| Crystal | Symmetry | System | experiment | Functional | Remark | Result |
|---|---|---|---|---|---|---|
| trigonal BaCa2MgSi2O8 | No. 147 | (11-20) face | - | r2SCAN | - | surface energy 1.13 J/m2 |
| cubic Pt2ZnAl | No. 225 | - | - | r2SCAN | - | volume 14.3 Å³/atom |
| spinel ZnAl2S4 | - | (100) face | - | r²SCAN+rVV10 | may be polar | surface energy 1.03 J/m2 |
| monoclinic Zr3ON | No. 12 | - | - | r2SCAN | - | magnetic moment 0.00 μB/atom |
| rock-salt LiCl | No. 225 | - | bulk modulus = 29.9 GPa (ultrasonic) | r2SCAN | - | bulk modulus 35 GPa |
| hexagonal DyRe2 | No. 194 | - | - | r2SCAN | - | density 16.03 g/cm³; states at Fermi level 0.69 per eV per atom |
| FeSn2(CN)6 | P-3 | - | - | HSE06 | - | calculated band gap 4.75 eV |
| claudetite (As2O3) | P21/c | - | - | the RPA on parting layers (on PBEsol's orbitals, with r²SCAN+rVV10's spacing and relaxation) | - | exfoliation energy by the RPA 12.5 meV/Å² |